First-principles data

| Compound | Symmetry | System | Theory | Remark | Result |
|---|---|---|---|---|---|
| rhombohedral RuCo3Ni3 | R3m, no. 160 | - | SevenNet-0 (machine-learned potential) | - | lowest optical phonon frequency at Γ (imaginary shown as negative) 53.16 cm^-1 |
| cubic Ca4MgAu | F-43m, no. 216 | Ag substitutional on Mg, 1 in 4 | GAM | doubtful: it includes the strain energy of another functional's geometry | ΔE_sub 0.04 eV |
| orthorhombic ordered LaPd2Sn1.5Ge0.5 | C222, no. 21 | Zn substitutional on Sn (4-fold site), 1 in 9 | DFT-HSE06 | - | ΔE_sub 0.24 eV |
| Rb2SnBr5Cl | I4mm | - | DFT-PBEsol | - | frequency of the highest optical mode at Γ in the computed cell 274.1 cm^-1; Rb2SnBr6–Rb2SnCl6 mixing energy (Fm-3m endmembers as reference) 2.373 meV/atom |
| BaNi3Zn2 | P6/mmm | Ga substituting for Zn, 25% Ga | DFT-r2SCAN | - | a-axis length 5.455 Å; c-axis length 3.786 Å; mean distance between the dopant and its 6 nearest neighbours 2.446 Å; lattice volume change on a per-atom basis 0.495 % |
| orthorhombic FeSO4 | Pmn21, no. 31 | (100) face, 5.9 Å film | GAM | not the ground state | maximum atom-resolved spin moment 3.619 μ_B |
| monoclinic Y3Ru4Bi | C2/m, no. 12 | - | PET-OMat-S (machine-learned potential) | - | mean atomic volume 19.3 Å³ per atom |
| BaMo3Te3 | P63/m | - | DFT-r2SCAN | - | elastic constant C33 172.7 GPa; elastic constant C44 37.55 GPa; polycrystalline Poisson's ratio ν (Hill average) 0.256; polycrystalline longitudinal elastic wave velocity vl 3.554 km/s; S-wave velocity of the polycrystalline material 2.035 km/s; θD from elastic constants 225.7 K |
| Mg2Al2Se5 | P-3m1 | - | HSE06+D3 | - | computed lowest direct band-gap energy E_dir 2.193 eV |
| KRh2P2 | I4/mmm | (101) surface, 11.1 Å film | vdW-DF-cx | doubtful: it includes the strain energy of another functional's geometry | surface energy per unit area 1.25 J/m^2 |
| monoclinic BaSbAsP | C2, no. 5 | - | DFT-r2SCAN | - | crystal density 5.187 g/cc; mean nearest-neighbour distance 2.626 Å; a-axis length 10.24 Å; lattice parameter b 7.939 Å; c-axis length 6.238 Å; angle β between the conventional lattice vectors a and c 112.9 ° |
| tetragonal BaMg2AuZn | I4mm, no. 107 | (100) face, 4.5 Å film | DFT-r2SCAN | - | surface energy per unit area 0.69 J/m^2 |
| orthorhombic ordered Ba0.25Sr0.75O2 | Immm, no. 71 | - | PBEsol+D3 | doubtful: it includes the strain energy of another functional's geometry | BaO2–SrO2 mixing energy (I4/mmm endmembers as reference) 16.44 meV/atom |
| rhombohedral BaCaCuAl | R3m, no. 160 | - | DFT-HSE06 | - | density of states N(E) averaged over approximately EF ± 0.4 eV 0.742 states/eV per atom |
| tetragonal Sc2Rh5B2Si | P4/mbm, no. 127 | N substitutional on B, 1 in 8 | DFT-r2SCAN | - | a-axis length 9.085 Å; c-axis length 3.135 Å; lattice volume change on a per-atom basis 0.517 % |
| trigonal SrPb5Te6 | P-31m, no. 162 | - | N12 | - | computed band gap 0.18 eV |
| rhombohedral V2Ru3Ge2 | R3m, no. 160 | - | PET-OMAD-S (machine-learned potential) | - | modulus of rigidity (Hill average) 89.57 GPa; polycrystalline Young's modulus (Hill) 236.3 GPa; elastic constant C11 354.9 GPa; elastic constant C12 160.3 GPa; elastic constant C13 146.4 GPa; elastic constant C33 345.5 GPa |
| cubic WCr3 | Fm-3m, no. 225 | (110) face, 8.2 Å film | DFT-PBEsol | - | WF 4.89 eV |
| monoclinic SrCaAuAsO6 | Cm, no. 8 | - | DFT-HSE06 | - | computed band gap 3.40 eV |
| tetragonal Ga2Al | P4/mmm, no. 123 | (001) face, 18.4 Å film | r2SCAN+D3(BJ) | - | surface energy per unit area 0.75 J/m^2 |
| tetragonal Mg3Pt12Ag | P4/mmm, no. 123 | In substitutional on Mg (site 1 of 2), 1 in 6 | DFT-r2SCAN | - | ΔE_sub 0.84 eV |
| monoclinic TlAuI6 | C2/m, no. 12 | - | MACE-MPA-0 (machine-learned potential) | - | lowest optical phonon frequency at Γ (imaginary shown as negative) 11.96 cm^-1 |
| hexagonal RuZn2Si | P63/mmc, no. 194 | - | PET-OMat-S (machine-learned potential) | - | lowest optical phonon frequency at Γ (imaginary shown as negative) 92.44 cm^-1 |
| orthorhombic Ti2NbAl3 | Cmmm, no. 65 | (010) face, 11.9 Å film | PET-OMat-S (machine-learned potential) | - | surface energy per unit area 1.55 J/m^2 |
| orthorhombic ordered In0.75Ga0.25P0.5As0.5 | Fmm2, no. 42 | neutral antisite As on the P sublattice, 32-atom cell, from the pure elements | DFT-HSE06 | doubtful: it includes the strain energy of another functional's geometry | formation energy -0.02 eV |
| rhombohedral Li2HfCl6 | R-3, no. 148 | - | rVV10 | - | heat of formation -2.06 eV/atom |
| monoclinic Mn2As2O7 | C2/m, no. 12 | - | PBEsol+SOC | not the ground state | net magnetic moment μ 0.91 Bohr magnetons per atom |
| orthorhombic La4PtSeS2 | Imma, no. 74 | - | DFT-PBEsol | - | heat of formation -1.84 eV/atom |
| trigonal MgSc2Pd3 | P-3m1, no. 164 | (10-10) face, 11.9 Å film | DFT-r2SCAN | - | WF 3.57 eV |
| post-perovskite MgSiO3 | - | (110) face, 5.2 Å film | r2SCAN+rVV10 | - | ionization potential (IP) 7.09 eV |
| rhombohedral ordered Sn0.5Ge0.5In2Se4 | R3m, no. 160 | neutral antisite Ge on the Se sublattice (next to 3 In and 1 Sn), 28-atom cell | DFT-PBEsol | - | mean outward displacement of first-shell atoms from the defect site -0.117 Å; largest displacement magnitude among host-lattice atoms 0.353 Å |
| triclinic Zr2TaSe6 | P-1, no. 2 | As substitutional on Se (next to 2 Ta and 1 Zr), 1 in 24 | SOGGA11 | doubtful: it includes the strain energy of another functional's geometry | ΔE_sub 1.24 eV |